Computed values

We ran r2SCAN+rVV10 on the band of the twist of SiH2 bonded to Cl and O (one mode per cell) at the reacting site after the step O-SiMe3* + SiH2Cl2 → O-SiH2Cl* + SiMe3Cl (earlier: SiMe3(NMe2) binds at O-H and loses NMe2 as HNMe2) on hydroxylated α-cristobalite SiO2(101) (single silanols, 4.9 OH/nm²) (1.6 nm² cell) (remark: such values missed their lab check in r2SCAN+rVV10; the product may have lower forms) and found that its harmonic wavenumber is 743 cm-1 and its harmonic wavenumber with D in place of H is 552 cm-1.